First-principles data

When ZnMnF4 (Pnc2, No. 30) is calculated with r2SCAN+U and HSE06, the frequency ω of the strongest infrared-active mode is 331 cm^-1, the integrated molar absorption coefficient of the strongest IR band is 294 km/mol, the total infrared absorption intensity is 1430 km/mol and the highest polar LO phonon frequency is 513 cm^-1.
We ran DFT-r2SCAN on LaY7O12 (C2/c, No. 15) and found that its frequency ω of the strongest infrared-active mode is 354 cm^-1, its integrated molar absorption coefficient of the strongest IR band is 2541 km/mol, its total infrared absorption intensity is 16986 km/mol and its highest polar LO phonon frequency is 614 cm^-1.
When Sr2ScAsO6 (Fm-3m, No. 225) is calculated with DFT-r2SCAN, the frequency ω of the strongest infrared-active mode is 296 cm^-1, the integrated molar absorption coefficient of the strongest IR band is 4905 km/mol, the total infrared absorption intensity is 10056 km/mol and the highest polar LO phonon frequency is 771 cm^-1.
When BaBi2O4 (C2/m, No. 12) is calculated with r2SCAN+rVV10 and r2SCAN, the frequency ω of the strongest infrared-active mode is 187 cm^-1, the integrated molar absorption coefficient of the strongest IR band is 2796 km/mol, the total infrared absorption intensity is 5676 km/mol and the highest polar LO phonon frequency is 673 cm^-1.
When La2SiO4(CN2) (P-1, No. 2) is calculated with DFT-r2SCAN, the frequency ω of the strongest infrared-active mode is 2035 cm^-1, the integrated molar absorption coefficient of the strongest IR band is 4187 km/mol, the total infrared absorption intensity is 10386 km/mol and the highest polar LO phonon frequency is 2121 cm^-1.
We ran r2SCAN+rVV10 and PBEsol+U on MnIn2Se2S2 (C2) and found that its frequency ω of the strongest infrared-active mode is 295 cm^-1, its integrated molar absorption coefficient of the strongest IR band is 422 km/mol, its total infrared absorption intensity is 1668 km/mol and its highest polar LO phonon frequency is 328 cm^-1.
We ran r2SCAN+rVV10 and r2SCAN on YSbS3 (P21/m) and found that its frequency ω of the strongest infrared-active mode is 195 cm^-1, its integrated molar absorption coefficient of the strongest IR band is 774 km/mol, its total infrared absorption intensity is 3380 km/mol and its highest polar LO phonon frequency is 332 cm^-1.
When GaZrSbO6 (P42nm, No. 102) is calculated with DFT-r2SCAN, the frequency ω of the strongest infrared-active mode is 403 cm^-1, the integrated molar absorption coefficient of the strongest IR band is 2522 km/mol, the total infrared absorption intensity is 9061 km/mol and the highest polar LO phonon frequency is 791 cm^-1.
We ran r2SCAN+U and HSE06 on GaTiF6 (P-1, No. 2) and found that its frequency ω of the strongest infrared-active mode is 530 cm^-1, its integrated molar absorption coefficient of the strongest IR band is 700 km/mol, its total infrared absorption intensity is 2918 km/mol and its highest polar LO phonon frequency is 691 cm^-1.
When LaCuSeS (P21/c, No. 14) is calculated with DFT-r2SCAN, the frequency ω of the strongest infrared-active mode is 220 cm^-1, the integrated molar absorption coefficient of the strongest IR band is 309 km/mol, the total infrared absorption intensity is 1381 km/mol and the highest polar LO phonon frequency is 302 cm^-1.
We ran DFT-r2SCAN on MgHfMoO6 (P42nm, No. 102) and found that its frequency ω of the strongest infrared-active mode is 263 cm^-1, its integrated molar absorption coefficient of the strongest IR band is 3365 km/mol, its total infrared absorption intensity is 14940 km/mol and its highest polar LO phonon frequency is 850 cm^-1.
When Si (I-43m) is calculated with DFT-r2SCAN, the frequency ω of the strongest infrared-active mode is 356 cm^-1, the integrated molar absorption coefficient of the strongest IR band is 5.92 km/mol, the total infrared absorption intensity is 14.8 km/mol and the highest polar LO phonon frequency is 517 cm^-1. In the lab, Si (diamond, Fd-3m) shows a zone-centre LO phonon of 15.69 THz.
When Ca6TeSe5 (C2/m, No. 12) is calculated with r2SCAN+rVV10 and r2SCAN, the frequency ω of the strongest infrared-active mode is 178 cm^-1, the integrated molar absorption coefficient of the strongest IR band is 866 km/mol, the total infrared absorption intensity is 3536 km/mol and the highest polar LO phonon frequency is 264 cm^-1.
We ran DFT-r2SCAN on pyrochlore praseodymium zirconate and found that its frequency ω of the strongest infrared-active mode is 325 cm^-1, its integrated molar absorption coefficient of the strongest IR band is 7543 km/mol, its total infrared absorption intensity is 13472 km/mol and its highest polar LO phonon frequency is 662 cm^-1.
We ran r2SCAN+rVV10 and r2SCAN on C2H3KN8O2 (P-1, No. 2) and found that its frequency ω of the strongest infrared-active mode is 2910 cm^-1, its integrated molar absorption coefficient of the strongest IR band is 3326 km/mol, its total infrared absorption intensity is 10856 km/mol and its highest polar LO phonon frequency is 3601 cm^-1.
We ran DFT-r2SCAN on ε-diindium trisulfide and found that its frequency ω of the strongest infrared-active mode is 242 cm^-1, its integrated molar absorption coefficient of the strongest IR band is 1226 km/mol, its total infrared absorption intensity is 2678 km/mol and its highest polar LO phonon frequency is 321 cm^-1.
We ran DFT-r2SCAN on Ba7Ti2Ta4O21 (R-3m, No. 166) and found that its frequency ω of the strongest infrared-active mode is 199 cm^-1, its integrated molar absorption coefficient of the strongest IR band is 12227 km/mol, its total infrared absorption intensity is 41519 km/mol and its highest polar LO phonon frequency is 867 cm^-1.
We ran r2SCAN+rVV10 and r2SCAN on Ga3AlSe4 (P63mc, No. 186) and found that its frequency ω of the strongest infrared-active mode is 303 cm^-1, its integrated molar absorption coefficient of the strongest IR band is 458 km/mol, its total infrared absorption intensity is 1328 km/mol and its highest polar LO phonon frequency is 418 cm^-1.
When KCoO2 (P4/nmm) is calculated with r2SCAN+U and HSE06, the frequency ω of the strongest infrared-active mode is 414 cm^-1, the integrated molar absorption coefficient of the strongest IR band is 1037 km/mol, the total infrared absorption intensity is 1767 km/mol and the highest polar LO phonon frequency is 792 cm^-1.
We ran r2SCAN and HSE06 on Ca7CuPt2O12 (C2) and found that its frequency ω of the strongest infrared-active mode is 521 cm^-1, its integrated molar absorption coefficient of the strongest IR band is 1884 km/mol, its total infrared absorption intensity is 13743 km/mol and its highest polar LO phonon frequency is 672 cm^-1.
When Na2V(SO4)F3 (P-1, No. 2) is calculated with r2SCAN+U and HSE06, the frequency ω of the strongest infrared-active mode is 1016 cm^-1, the integrated molar absorption coefficient of the strongest IR band is 739 km/mol, the total infrared absorption intensity is 5050 km/mol and the highest polar LO phonon frequency is 1253 cm^-1.
When La2BiO5 (C2, No. 5) is calculated with DFT-r2SCAN, the frequency ω of the strongest infrared-active mode is 344 cm^-1, the integrated molar absorption coefficient of the strongest IR band is 1149 km/mol, the total infrared absorption intensity is 7224 km/mol and the highest polar LO phonon frequency is 591 cm^-1.
We ran r2SCAN+rVV10 and PBEsol+U on Cs2Pt3USe6 (Fmmm, No. 69) and found that its frequency ω of the strongest infrared-active mode is 173 cm^-1, its integrated molar absorption coefficient of the strongest IR band is 169 km/mol, its total infrared absorption intensity is 787 km/mol and its highest polar LO phonon frequency is 240 cm^-1.
When SrCaS2 (P4/nmm, No. 129) is calculated with r2SCAN+rVV10 and r2SCAN, the frequency ω of the strongest infrared-active mode is 183 cm^-1, the integrated molar absorption coefficient of the strongest IR band is 651 km/mol, the total infrared absorption intensity is 1587 km/mol and the highest polar LO phonon frequency is 344 cm^-1.
We ran DFT-r2SCAN on BaV2O6 (barium metavanadate) (P21/c, No. 14) and found that its frequency ω of the strongest infrared-active mode is 481 cm^-1, its integrated molar absorption coefficient of the strongest IR band is 2803 km/mol, its total infrared absorption intensity is 12781 km/mol and its highest polar LO phonon frequency is 989 cm^-1.
We ran r2SCAN and HSE06 on beta-copper tetraborate and found that its frequency ω of the strongest infrared-active mode is 923 cm^-1, its integrated molar absorption coefficient of the strongest IR band is 2078 km/mol, its total infrared absorption intensity is 11748 km/mol and its highest polar LO phonon frequency is 1326 cm^-1.
When CaZnO2 (Pna21) is calculated with DFT-r2SCAN, the frequency ω of the strongest infrared-active mode is 386 cm^-1, the integrated molar absorption coefficient of the strongest IR band is 493 km/mol, the total infrared absorption intensity is 2175 km/mol and the highest polar LO phonon frequency is 614 cm^-1.
We ran r2SCAN and HSE06 on MgCrN2 (P63/mmc, No. 194) and found that its frequency ω of the strongest infrared-active mode is 433 cm^-1, its integrated molar absorption coefficient of the strongest IR band is 454 km/mol, its total infrared absorption intensity is 1417 km/mol and its highest polar LO phonon frequency is 791 cm^-1.
We ran DFT-r2SCAN on TlBS2 (R-3m, No. 166) and found that its frequency ω of the strongest infrared-active mode is 570 cm^-1, its integrated molar absorption coefficient of the strongest IR band is 369 km/mol, its total infrared absorption intensity is 1582 km/mol and its highest polar LO phonon frequency is 744 cm^-1.
When YF3 (yttrium(III) fluoride) (Cmcm, No. 63) is calculated with DFT-r2SCAN, the frequency ω of the strongest infrared-active mode is 246 cm^-1, the integrated molar absorption coefficient of the strongest IR band is 409 km/mol, the total infrared absorption intensity is 1241 km/mol and the highest polar LO phonon frequency is 506 cm^-1.
We ran r2SCAN+rVV10 and r2SCAN on PbBi4Te7 (P-3m1, No. 164) and found that its frequency ω of the strongest infrared-active mode is 60 cm^-1, its integrated molar absorption coefficient of the strongest IR band is 4806 km/mol, its total infrared absorption intensity is 5989 km/mol and its highest polar LO phonon frequency is 142 cm^-1.
When CaSiTeO6 (P312, No. 149) is calculated with DFT-r2SCAN, the frequency ω of the strongest infrared-active mode is 577 cm^-1, the integrated molar absorption coefficient of the strongest IR band is 2941 km/mol, the total infrared absorption intensity is 6267 km/mol and the highest polar LO phonon frequency is 827 cm^-1.